Crystal, Space group, Case, Method, Remark, Result, measured
CuSn2Sb, R-3m, on the lattice of AuSn2Sb, r²SCAN, doubtful, Drude plasma energy (in the basal plane) 7.167 eV, -
TiPtCuZn, I-4m2, -, r²SCAN, doubtful, Drude plasma energy (in the basal plane) 4.071 eV, -
Zr4Au, No. 139, -, r²SCAN, doubtful, Drude plasma energy (in the basal plane) 3.493 eV, -
Cu2AgZn, No. 123, -, GGA-PBEsol, doubtful, "Drude plasma energy (in the basal plane) 8.932 eV; resistivity times mean free path, ρλ (mean over directions) 7.597 10⁻¹⁶ Ω m²; resistivity times mean free path, ρλ (in the basal plane) 7.160 10⁻¹⁶ Ω m²", -
TaNiSi4, R-3m, -, r²SCAN, doubtful, "Drude plasma energy (in the basal plane) 4.577 eV; Drude plasma energy (along c) 5.368 eV; resistivity times mean free path, ρλ (along c) 10.96 10⁻¹⁶ Ω m²", -
HfIrGe, No. 187, -, GGA-PBEsol, doubtful, Drude plasma energy (in the basal plane) 4.274 eV, -
hcp Pd, P63/mmc, -, optB88-vdW, doubtful, Drude plasma energy (in the basal plane) 6.409 eV, Pd (Fm-3m): plasma energy 5.5 eV
MgZr2C, R-3m, -, GGA-PBEsol, doubtful, Drude plasma energy (in the basal plane) 3.199 eV, -